First-principles data

With PBEsol+SOC, we obtain for Li-site Co in ilmenite lithium metaniobate (Co doping level: 25%) a M_tot per cell of 1.998 μ_B, a highest spin magnetic moment among all atomic sites of 1.978 μ_B and a maximum on-site orbital magnetic moment (absolute value) of 0.162 μ_B.
With r2SCAN meta-GGA, we obtain for a neutral vacancy on the Ti sublattice (8-fold site) in Co2IrTi3 (space group P4/mmm, no. 123) (24 atoms per supercell) (remark: doubtful: a label or description may not fit the structure that was computed) a M_tot per cell of 7.638 μ_B.
Calculations on a neutral Ga-on-As antisite in GaAl4P4As (space group R3m) (70-atom cell) with HSE06 hybrid DFT (remark: doubtful) yield a M_tot per cell of 0.500 μ_B and a highest spin magnetic moment among all atomic sites of 0.059 μ_B.
With r2SCAN meta-GGA, we obtain for O-site H (site 1 of 4) in Zn2Si3O8 (space group C2/m, no. 12) (1 of 24 replaced) a M_tot per cell of 1 μ_B and a highest spin magnetic moment among all atomic sites of 0.074 μ_B.
With DFT-LDA, we obtain for U-site Zr in U3Sb4 (space group I-43d, no. 220) (1 of 12 replaced) (remark: doubtful: the moment doesn't fit the electron count, so bands are partly filled on this k-mesh) a M_tot per cell of 21.5 μ_B and a highest spin magnetic moment among all atomic sites of 1.817 μ_B.
With DFT (PBEsol), we obtain for Ti-site Mn in ramsdellite titanium(IV) oxide (space group Pnma, no. 62) (1 of 16 replaced) a M_tot per cell of 3 μ_B and a highest spin magnetic moment among all atomic sites of 2.482 μ_B.
With r2SCAN meta-GGA, we obtain for F-site S in RbCl2F (space group Cm, no. 8) (1 of 9 replaced) a M_tot per cell of 1 μ_B and a highest spin magnetic moment among all atomic sites of 0.396 μ_B.
With r²SCAN+D3(BJ), we obtain for S-site P (site 3 of 3) in GaIn7Se5S3 (space group P3m1, no. 156) (1 of 12 replaced) a M_tot per cell of 1 μ_B and a highest spin magnetic moment among all atomic sites of 0.286 μ_B.
With r²SCAN+rVV10, we obtain for Co-site Fe in CoLaN3 (space group C2/m, no. 12) (Fe doping level: 12.5%) a M_tot per cell of 1 μ_B and a highest spin magnetic moment among all atomic sites of 1.615 μ_B.
With v2-sregTM, we obtain for Co substituting for Ni (next to 12 Ni) in CrNi3 (space group P4/mmm) (1 in 27) (remark: doubtful) a M_tot per cell of 12.56 μ_B.
Calculations on Ge-site Sb in L12 Fe3Ge (1 of 8 replaced) with N12 (remark: doubtful) yield a M_tot per cell of 48.7 μ_B.
With r2SCAN meta-GGA, we obtain for Mg-site Hf in B4 magnesium selenide (1 of 24 replaced) a M_tot per cell of 2 μ_B and a highest spin magnetic moment among all atomic sites of 1.032 μ_B.
Calculations on Ir-site Co in Bi2IrMg6 (space group P31m, no. 157) (1 of 6 replaced) with r2SCAN meta-GGA (remark: doubtful) yield a M_tot per cell of 0.654 μ_B.
With SCAN+rVV10, we obtain for a neutral Ga vacancy in Sc2GaAl2N5 (space group Imm2) (50-atom cell) a M_tot per cell of 2.999 μ_B and a highest spin magnetic moment among all atomic sites of 0.561 μ_B.
Calculations on Mg-site Mn in wurtzite-derived Mg2PN3 (1 of 16 replaced) with DFT-LDA yield a M_tot per cell of 5 μ_B and a highest spin magnetic moment among all atomic sites of 4.622 μ_B.
With r2SCAN meta-GGA, we obtain for a neutral vacancy on the Bi sublattice in BiSO (space group I4/mmm, no. 139) (30 atoms per supercell) (remark: doubtful) a M_tot per cell of 2.981 μ_B and a highest spin magnetic moment among all atomic sites of 0.212 μ_B.
With r2SCAN meta-GGA, we obtain for As substituting for Se in ZnGa2Se4 (space group P-42m) (1 in 16) a M_tot per cell of 1 μ_B and a highest spin magnetic moment among all atomic sites of 0.406 μ_B.
Calculations on Ge-site Ag in zinc metagermanate ilmenite (1 of 8 replaced) with DFT-LDA yield a M_tot per cell of 0.999 μ_B and a highest spin magnetic moment among all atomic sites of 0.324 μ_B.
With DFT-LDA, we obtain for S-site P (site 2 of 2) in Ag2Rb2GeS4 (space group C2/c, no. 15) (1 of 16 replaced) a M_tot per cell of 1 μ_B and a highest spin magnetic moment among all atomic sites of 0.559 μ_B.
Calculations on Sn substituting for Ta in GdTaO4 (space group P2/c) (1 in 4) with vdW-DF2 yield a M_tot per cell of 27 μ_B and a highest spin magnetic moment among all atomic sites of 6.744 μ_B.
Calculations on Ga-site Cd in ordered Ga0.4Al0.6N (space group Imm2, no. 44) (1 of 10 replaced) with DFT (PBEsol) (remark: doubtful: the moment doesn't fit the electron count, so bands are partly filled on this k-mesh) yield a M_tot per cell of 0.773 μ_B and a highest spin magnetic moment among all atomic sites of 0.155 μ_B.
With DFT (PBEsol), we obtain for C substituting for N (4-fold site) in LaTaN2O (space group Pmc21) (1 in 16) a M_tot per cell of 1 μ_B and a highest spin magnetic moment among all atomic sites of 0.368 μ_B.
Calculations on a neutral vacancy on the Zn sublattice in In4ZnCdO8 (space group R3m, no. 160) (56 atoms per supercell) with DFT-LDA yield a M_tot per cell of 2 μ_B and a highest spin magnetic moment among all atomic sites of 0.112 μ_B.
With r2SCAN meta-GGA, we obtain for Mg-site In in bridgmanite (magnesium metasilicate) (1 of 8 replaced) a M_tot per cell of 1 μ_B and a highest spin magnetic moment among all atomic sites of 0.280 μ_B.